The reaction HfCp(NMe2)3 → C11H22HfN3* + H* (by C-H scission; HfCp(NMe2)3 = (cyclopentadienyl)tris(dimethylamido)hafnium) at a full inhibitor layer of acetic acid (bound by AcOH → C2H3O2* + ½ H2; 7.6 per nm²), less one molecule per cell, on bare Ru(0001) surface (supercell area of 1.57 nm²) was studied in rev-vdW-DF2//r2SCAN+rVV10 (remark: not checked against measurements; a product has no bond to the surface, and might desorb), where its reaction energy from the separated reactants to the adsorbed products equals 0.54 eV.